Formula & Space group & System & Functional & Remark & Result \\
\hline
Pt3Ni3GeSi5 & Pm & +1.2% shear strain between [010] and [001] & PBEsol & - & ⟨d_NN⟩ 2.395 angstrom; shortest bond length from Si to its first coordination sphere 2.335 angstrom; largest Si–ligand distance in the first coordination shell 3.040 angstrom \\
TiNiAl4 & Amm2 & +4.5% shear strain between [100] and [001] & PBEsol & - & ⟨d_NN⟩ 2.554 angstrom; shortest bond length from Ti to its first coordination sphere 2.645 angstrom; largest Ti–ligand distance in the first coordination shell 2.959 angstrom \\
PtPdSi & F-43m & on the lattice of PtNiSi & PBE & - & ⟨d_NN⟩ 2.401 angstrom; average nearest-neighbor distance at the 4-coordinate Pd site 2.401 angstrom \\
Ti2Pt2S4Te3Se & - & sheet, on the lattice of Sn2Pt2S4Te3Se & PBEsol & - & ⟨d_NN⟩ 2.471 angstrom; separation of the outermost nuclei along the surface normal 3.437 angstrom; average nearest-neighbor distance at the 6-coordinate Ti site 2.648 angstrom \\
BaSrHfTiO6 & P4/nmm & in the BaSrHfZrO6 lattice & PBEsol & - & ⟨d_NN⟩ 2.198 angstrom; average nearest-neighbor distance at the 6-coordinate Ti site 2.040 angstrom \\
Li2CdSiO4 & C2/m & +2.4% equibiaxial strain in (001), other strain components zero & PBEsol & - & ⟨d_NN⟩ 1.918 angstrom; shortest bond length from Si to its first coordination sphere 1.761 angstrom; largest Si–ligand distance in the first coordination shell 1.915 angstrom \\
TiSn2S3Se3 & - & atomically thin sheet, uniaxial ε = -1% along the shortest lattice translation & r2SCAN & - & ⟨d_NN⟩ 2.524 angstrom; separation of the outermost nuclei along the surface normal 2.961 angstrom; shortest bond length from S to its first coordination sphere 2.387 angstrom; largest S–ligand distance in the first coordination shell 2.630 angstrom; transverse in-plane strain ε_trans 0.327 % \\
TaVO5 & P21/m & in the TaNbO5 lattice & PBEsol & - & ⟨d_NN⟩ 1.828 angstrom; average nearest-neighbor distance at the 6-coordinate V site 1.980 angstrom \\
SrPt2As2 & P4/nmm & +3% equibiaxial strain in (001), other strain components zero & PBEsol & - & ⟨d_NN⟩ 2.730 angstrom; shortest bond length from As to its first coordination sphere 2.547 angstrom; largest As–ligand distance in the first coordination shell 2.610 angstrom \\
Hg7S6Se & R3m & on the lattice of Cd7S6Se & PBE & - & ⟨d_NN⟩ 2.574 angstrom; average nearest-neighbor distance at the 4-coordinate Hg site 2.586 angstrom \\
TaO2H & P4/mmm & in the TaO2F lattice & r2SCAN & - & ⟨d_NN⟩ 1.957 angstrom; average nearest-neighbor distance at the 2-coordinate H site 2.036 angstrom \\
MnCuSSe & - & atomically thin sheet & PBEsol & not the ground state & ⟨d_NN⟩ 2.324 angstrom; separation of the outermost nuclei along the surface normal 2.705 angstrom; unit-cell parameter a 3.804 angstrom; b-axis length 3.924 angstrom; average nearest-neighbor distance at the 8-coordinate Cu site 2.547 angstrom \\
1T-titanium diselenide & - & +1.5% equibiaxial strain in (0001), other strain components zero & PBE+D3(BJ) & - & ⟨d_NN⟩ 2.553 angstrom; shortest bond length from Ti to its first coordination sphere 2.553 angstrom; largest Ti–ligand distance in the first coordination shell 2.553 angstrom \\
lanthanum tantalate & P-4m2 & in the LuTaO4 lattice & PBEsol & - & ⟨d_NN⟩ 2.137 angstrom \\
Y2Sc4GaN7 & R3m & on the lattice of Y2Sc4InN7 & PBE & - & ⟨d_NN⟩ 2.314 angstrom; average nearest-neighbor distance at the 6-coordinate Ga site 2.259 angstrom \\
Cd2SnGeO6 & R3 & in the Zn2SnGeO6 lattice & PBE & - & ⟨d_NN⟩ 1.945 angstrom; average nearest-neighbor distance at the 3-coordinate Cd site 2.129 angstrom \\